compound	case	functional	remark	ΔE_TS (vs. separated reactants) [eV]	transition-state energy relative to the adsorbed state [eV]	shift of the transition-state energy by the inhibitor, inhibited less uninhibited surface, each at its best site [eV]
amorphous HfO2 with 6.7×10¹⁴ OH/cm²	reaction Hf(NMe2)4 → HfC8H24N4(H)* (in which the surface's O-H bond parts, with what it took from the surface in brackets; Hf(NMe2)4 = tetrakis(dimethylamido)hafnium) at a full inhibitor layer of methoxytrimethylsilane (bound by SiMe3(OMe) + H* → SiC3H9* + CH4O; 2.5 per nm²), less one molecule per cell,, 1.19 nm² of surface per supercell	r2SCAN+rVV10	not checked against measurements; from a constrained structure, not a true saddle; one patch of a glass that a learned potential made	-0.76	0.25	1.69